Computed values

Hg₀.₂₅Cd₀.₇₅Te/CdTe heterojunction on a (001) Zn₀.₅₆₂₅Cd₀.₄₃₇₅Te substrate
functional: HSE06 + spin-orbit coupling
band offset CBM(CdTe) − CBM(Hg₀.₂₅Cd₀.₇₅Te): 0.340 eV
band offset VBM(Hg₀.₂₅Cd₀.₇₅Te) − VBM(CdTe): 0.122 eV
computed band gap of Hg₀.₂₅Cd₀.₇₅Te: 0.750 eV
computed band gap of CdTe: 1.21 eV